First-principles data

Task: estimate the HSE06 ΔSCF on r2SCAN+rVV10 geometries result for a surface O atom (bonded to Si, and to Hf of the adsorbate; 0.3 Å below the adsorbate-free surface's top heavy atom) beside the adsorbed product of the step O-Hf(NEtMe)3* + MeNH2 → O-Hf(NHMe)(NEtMe)2* + HNEtMe (earlier: Hf(NEtMe)4 binds at O-H and loses NEtMe as HNEtMe) on (101) face of alpha-cristobalite SiO2 carrying 4.9 hydroxyls per square nanometre as single silanols (surface coverage 0.61 nm⁻²) (remark: its lab check passed, but had no case like this; the product may have lower forms).
Answer: O 1s XPS binding energy referred to the vacuum level of the surface before adsorption and calibrated to a single measured peak 536.33 eV and binding energy offset of the oxygen 1s photoemission peak from the substrate's own peak -1.62 eV

Q: What does RPBE//rev-vdW-DF2 give for H atom transfer from adsorbed CHOH to the Si-terminated (112) surface of tetragonal WSi2, leaving HCO* (remark: not checked against measurements; the surface itself rearranges)?
A: The reaction energy for separately adsorbed reactants and products is -0.55 eV.

Task: estimate the a collision-limit estimate on PBE0-D3(BJ) result for the gas-phase reaction BH2(OiPr) → BH(OiPr) + H (remark: not checked against measurements).
Answer: upper bound on log10(k∞/s⁻¹) at 200 °C -29.1, upper bound on log10(k∞/s⁻¹) at 300 °C -21.1 and upper bound on log10(k∞/s⁻¹) at 400 °C -15.4

Q: What does PBEsol ΔSCF on r2SCAN+rVV10 geometries give for a C atom (bonded to 3 H and C) of intact adsorbed EtSH on bare a-InGaZnO4 (surface coverage 0.86 nm⁻²) (remark: not checked against measurements; one small patch, and a learned potential made the glass; at best metastable, as a reacted form is lower)?
A: The C 1s XPS chemical shift from C bound to 3 H and one C in gas-phase CH3CH2SH is -0.45 eV.